{"compound": "Ag5O6I", "space_group": "R-3c", "system": "neutral O interstitial, 24-atom cell", "method": "PBEsol", "greatest distance moved by any host atom [Å]": 1.116}
{"compound": "Pd₃IrPt₂Ge₃", "space_group": "#6", "method": "PBEsol", "N(E) within ~0.4 eV of E_F [states/eV per atom]": 0.346, "mixing enthalpy with respect to Pm PdPtGe and Pm PdIrGe [meV atom⁻¹]": 11.49}
{"compound": "NiAl", "system": "(11-20) film, about 8 Å thick ({110} on the underlying cubic axes), with In for the outermost Al", "method": "rev-vdW-DF2", "N(E) within ~0.2 eV of E_F [states/eV per atom]": 0.706}
{"compound": "In₇P₂As₅", "space_group": "#160", "system": "V_As× defect (site 2 of 5), 42-atom host supercell", "method": "LDA", "remark": "doubtful", "cell spin magnetic moment [Bohr magnetons]": 0.454, "largest atomic spin magnetic moment [Bohr magnetons]": 0.091}